Simulation summary

optB86b-vdW gives tetragonal GaIn$_3$Te$_4$ (I422, no. 97) (remark: doubtful: it includes the strain energy of another functional's geometry) a formation energy referenced to the I4/mcm phases of InTe and GaTe of 24.89 meV/atom.
DFT (r2SCAN) gives orthorhombic GaInTe$_2$ (I222, no. 23) (remark: doubtful: the cell and its end members may not have kept one structure) a formation energy referenced to the I4/mcm phases of InTe and GaTe of 6.841 meV/atom.